DFT results

LDA predicts that Na2Li2SSe (R3m) has a Voigt–Reuss–Hill shear modulus of 16.09 GPa, a VRH Young's modulus of 41.94 GPa, an elastic stiffness c11 of 55.65 GPa, an elastic stiffness c12 of 24.85 GPa and an elastic stiffness c13 of 26.42 GPa.

PBEsol predicts that quartz (silica) (P3121, no. 152) ((0001)-plane biaxial strain: -1.2%) has a lattice parameter a of 4.899 Å, a c lattice constant of 5.464 Å, a density of 2.635 g/cc, an average nearest-neighbor distance of 1.620 Å, a minimum first-shell distance around O of 1.620 Å and a maximum first-shell O–neighbour separation r_max of 1.625 Å. Experimentally, unstrained SiO2 (low quartz (α quartz), P3121) has a = 4.913, c = 5.405 Å. Experimentally, unstrained SiO2 (quartz, P3121) has a density of 2.66 g/cm³ (specific gravity).

r²SCAN predicts that Ti3C2Ge (P63/mmc, no. 194) (at p = 4.5 GPa) has a volume of 12.0 Å^3/atom.

PBE+D3(BJ)-ATM predicts that CuGaSSe (P3m1, no. 156) has an enthalpy of formation of -0.22 eV per atom.

PBEsol predicts that PtPd3Ni2Si3 (Amm2, no. 38) ([001] axis strained uniaxially by -2%) has a DOS near EF (about ±0.2 eV) of 0.219 states/eV per atom, an energy relative to the unstrained structure of 2.725 meV per atom and a σ_uniaxial (tensile > 0) of -3.056 GPa.

PBEsol gives In4GaSb5 (Imm2) (+2.4% shear strain between [010] and [100]) an average nearest-neighbor distance of 2.754 Å, a minimum first-shell distance around Ga of 2.656 Å and a maximum first-shell Ga–neighbour separation r_max of 2.703 Å.

PBEsol predicts that Sr2AlTaO6 (P4/mmm) (+0.75% biaxial strain in the (110) plane) (remark: doubtful) has an electron effective mass of 0.40 mₑ.

PBEsol predicts that ScTi6Mo (P-6m2) has a theoretical electronic band gap of 0.00 eV.